DFT results

With r2SCAN+rVV10, we obtain for H adsorbed on clean Pt(111), coverage 5.0 nm⁻² (0.80 nm² cell) (remark: r2SCAN+rVV10's magnetism here may be an artefact; this method missed its lab check on level shifts) a WF of 5.63 eV and a shift in work function (ΔΦ) caused by the surface modification of -0.17 eV.
With rev-vdW-DF2, we obtain for SiH adsorbed on Rh(111) (1.01 nm² cell) (remark: lies above a mixture of thinner and denser layers in rev-vdW-DF2) a Φ at 13.9 adsorbates per nm² of 4.30 eV and a mean Bader partial charge summed over each adsorbate, at 13.9 adsorbates per square nanometer of 0.54 e.
With rev-vdW-DF2, we obtain for CO on CoSi<sub>2</sub>(110) with mixed Co/Si termination (1.21 nm² cell) a Φ at 5.8 adsorbates per nm² of 5.94 eV, a mean Bader partial charge summed over each adsorbate, at 5.8 adsorbates per square nanometer of -0.30 e, a Φ at 6.6 adsorbates per nm² of 6.08 eV, a mean Bader partial charge summed over each adsorbate, at 6.6 adsorbates per square nanometer of -0.38 e, a Φ at 8.2 adsorbates per nm² of 6.30 eV and a mean Bader partial charge summed over each adsorbate, at 8.2 adsorbates per square nanometer of -0.48 e.
With PBEsol on rescaled r2SCAN geometries, we obtain for a freestanding 1.21-nm-thick (100)-oriented thin film of NbAs (niobium arsenide) [I4<sub>1</sub>md, #109] (7 atomic layers) (remark: this method missed its lab check on elements' work functions) a work function Φ of 4.61 eV.
With rev-vdW-DF2, we obtain for atomic nitrogen overlayer on the iridium (211) surface (1.09 nm² cell) a Φ at 0.9 adsorbates per nm² of 5.69 eV, a mean Bader partial charge summed over each adsorbate, at 0.9 adsorbates per square nanometer of -0.68 e, a Φ at 3.7 adsorbates per nm² of 6.01 eV, a mean Bader partial charge summed over each adsorbate, at 3.7 adsorbates per square nanometer of -0.68 e, a Φ at 5.5 adsorbates per nm² of 6.00 eV and a mean Bader partial charge summed over each adsorbate, at 5.5 adsorbates per square nanometer of -0.70 e.
Calculations on a freestanding 0.42-nm-thick (110)-oriented thin film of Al (aluminum) [Fm-3m, #225] (3 atomic layers) with DFT-r2SCAN (remark: this method missed its lab check on elements' work functions) yield a work function Φ of 4.27 eV.
Calculations on an unsupported nanowire of diameter 0.83 nm with its axis along [001], made of CuAl<sub>2</sub> (copper dialuminide) [I4/mcm, #140] (18 atoms per repeat, as Al12Cu6) with PBEsol on rescaled r2SCAN geometries (remark: this method missed its lab check on elements' work functions) yield a work function Φ of 4.55 eV.
With DFT-r2SCAN, we obtain for an unsupported nanowire of diameter 0.92 nm with its axis along [100], made of Cu (copper) [Fm-3m, #225] (21 atoms per repeat) (remark: this method missed its lab check on elements' work functions) a work function Φ of 4.22 eV.